{"compound": "CrRbF3", "space_group": "C2/c", "system": "transition: Curie", "method": "r2SCAN+U fit to orders, Monte Carlo", "TC from Jij fitted to energies of spin configurations [K]": 76}
{"compound": "LaNi2As2", "space_group": "P4/nmm", "method": "DFT-r2SCAN", "shear modulus G [GPa]": 58, "Young's modulus E [GPa]": 151}
{"compound": "PtTaSi", "space_group": "Pnma", "method": "DFT-r2SCAN", "ρ [g/cm3]": 14.84, "decomposition energy ΔEd (compound minus competing phases) [meV/atom]": -34, "cohesive energy per atom [eV per atom]": 6.86, "DOS(EF) [per eV per atom]": 0.48}
{"compound": "Co3Fe", "space_group": "Pm-3m", "method": "DFT-PBE", "site magnetic moment (max.) [Bohr magnetons]": 2.62, "saturation magnetic polarisation Js [T]": 1.94, "magnitude of the spin polarisation of the Fermi-level density of states [%]": 67, "magnetic energy difference ΔE = E_other − EFM (lowest-energy other order) [meV per magnetic atom]": 111}
{"compound": "Al3Rh", "space_group": "Pm-3m", "method": "DFT-PBE", "calculated energy band gap [eV]": 0.00}
{"compound": "Al2ZnTe4", "space_group": "Fd-3m", "method": "HSE06+D3", "calculated min. direct gap [eV]": 1.41, "ρ [g/cm3]": 5.73, "decomposition energy ΔEd (compound minus competing phases) [meV/atom]": 25, "expt.": "Al2ZnTe4 (defect chalcopyrite or defect stannite): density = 4.91 g/cm³ (298 K)"}
{"compound": "NbNiSe3", "space_group": "C2/m", "method": "r2SCAN+rVV10", "ΔHf [eV per atom]": -0.71}
{"compound": "Na2BiRuO6", "space_group": "R-3", "method": "DFT-r2SCAN", "decomposition energy ΔEd (compound minus competing phases) [meV/atom]": 37}